Computed values

TiTa3Nb2 (Cmmm), (010) surface / DFT (PBEsol) / surface energy: 2.36 J/m2